| Formula | Symmetry | Theory | Result |
|---|---|---|---|
| YNiIn | P6̄2m | r²SCAN | electron-phonon coupling parameter λ_ep 0.60; share of the total EPC constant due to the three lowest-frequency phonon branches 25 %; critical temperature for superconductivity 2.1 K; anisotropic T_c 2.4 K; superconducting transition temperature from the McMillan formula 2.4 K; superconducting transition temperature from the Allen–Dynes formula 2.4 K |
| TiAl3-type NbGa₃ | - | HSE06 with spin–orbit coupling | intrinsic σ/τ at 300 K 83 ×10¹⁸ per Ω m s; intrinsic σ/τ at 600 K 86 ×10¹⁸ per Ω m s; intrinsic σ/τ at 900 K 89 ×10¹⁸ per Ω m s |